the reaction Ru(cymene)(chd)* + O* → Ru(cyclo[C(C(CH3)2)CHCHC(CH3)CHCH])(chd)* + OH* on Ru(10-11), chd: 1,3-cyclohexadiene, cymene: p-cymene
functional: harmonic transition-state theory on RPBE//rev-vdW-DF2
remark: an adsorbate's ring lies on the surface, and has nearly left its metal
log10 of the backward rate constant in s⁻¹ (300 °C, per site at unit coverages): -14.8